Computed values

| compound | symmetry | case | method | remark | E_f [eV] |
|---|---|---|---|---|---|
| Cs4Ag2PBi | Amm2 | neutral Vac(Bi), 32-site supercell, all Δμ = 0 relative to the elemental phases | r2SCAN meta-GGA | - | 3.19 |
| LaCoNi | P-6m2 | neutral N(i), 24-site supercell, all Δμ = 0 relative to the elemental phases | DFT-LDA | doubtful: it includes the strain energy of another functional's geometry | -1.11 |
| BaLaFeBiO6 | Cm | neutral H interstitial, 30-atom cell, from the pure elements | BEEF-vdW | doubtful: it includes the strain energy of another functional's geometry | 0.45 |
| HfZr2Pd | P4/mmm | neutral Hf(i), 32-site supercell, all Δμ = 0 relative to the elemental phases | PET-OMat-S (machine-learned potential) | - | 4.07 |
| MgCd2HgS4 | Pm | neutral H(i), 32-site supercell, all Δμ = 0 relative to the elemental phases | r2SCAN meta-GGA | - | 1.52 |
| MgAu8Al2 | P-1 | neutral Al(Au) (13-fold site), 33-site supercell, all Δμ = 0 relative to the elemental phases | HSE06 hybrid DFT | doubtful: it includes the strain energy of another functional's geometry | -0.22 |
| Ge3Si6C | Imm2 | neutral Vac(Si) (site 4 of 6), 50-site supercell, all Δμ = 0 relative to the elemental phases | DFT-LDA | doubtful: it includes the strain energy of another functional's geometry | 1.81 |
| InGa5Sb6 | P3m1 | neutral Vac(Ga) (site 5 of 5), 36-site supercell, all Δμ = 0 relative to the elemental phases | HSE06 hybrid DFT | doubtful: it includes the strain energy of another functional's geometry | 2.92 |